Calculated properties

HSE06 predicts that the (001) surface plane of YNi4As2 (yttrium nickel arsenide) (P42/mnm, #136) (7.5 Å thick film) (remark: doubtful: it includes the strain energy of another functional's geometry) has an E_surf of 1.64 J m⁻².
SevenNet-0 (machine-learned potential) predicts that the (11-20) surface of Ti3Co2Cu (P-3m1) (8.4 Å film) has an E_surf of 1.25 J m⁻².
r²SCAN+SOC gives the (10-11) surface plane of Ta2W intermetallic (P-3m1, #164) (9.2 Å thick film) an E_surf of 3.51 J m⁻².
r2SCAN predicts that the (001) surface plane of Sc2ZnN (scandium zinc nitride) (Cmcm, #63) (13.3 Å thick film) has an E_surf of 1.48 J m⁻².
r2SCAN predicts that the (10-10) surface plane of MgCeCu2 intermetallic (P63/mmc, #194) (3.9 Å thick film) (remark: doubtful: it includes the strain energy of another functional's geometry) has an E_surf of 1.50 J m⁻².
HSE06 predicts that the (100) surface plane of CaNi2In2 intermetallic (I4/mmm, #139) (6.5 Å thick film) (remark: doubtful: it includes the strain energy of another functional's geometry) has an E_surf of 0.91 J m⁻².
PBEsol gives the (11-20) surface plane of Cd4HgSe5 (cadmium mercury selenide) (R3m, #160) (6.5 Å thick film) an E_surf of 0.34 J m⁻².
HSE12+SOC predicts that the (001) surface plane of BiCoO3 (bismuth cobalt oxide) (Pnma, #62) (10.6 Å thick film) (remark: doubtful: it includes the strain energy of another functional's geometry) has an E_surf of 0.94 J m⁻².